First-principles data

Crystal	Space group	Functional	Remark	Formation energy per atom [eV per atom]	measured
monoclinic Al4W3VNb4	P2/m, no. 10	MACE-MPA-0 (machine-learned potential)	-	-0.15	-
SnGe2SiS8	P-4	MACE-MPA-0 (machine-learned potential)	-	-0.40	-
epsilon-bismuth trioxide	-	r2SCAN+D3(BJ)	doubtful: it includes the strain energy of another functional's geometry	-1.31	Bi2O3 (monoclinic, P21/c): formation enthalpy = -574 kJ/mol (298 K)
tetragonal Hf2CaSrN4	P4mm, no. 99	PET-OMAD-S (machine-learned potential)	-	-1.53	-
rhombohedral AgCa2LiI6	R3, no. 146	PBEsol+D3(BJ)	-	-1.70	-
orthorhombic GaAl2Mo3Sb3	Fmm2, no. 42	r2SCAN+SOC	-	-0.10	-
trigonal PtRh2W3	P3m1, no. 156	DFT (LDA)	-	-0.01	-
cubic ordered In0.875Al0.125Sb	F-43m, no. 216	DFT-r2SCAN	-	-0.24	-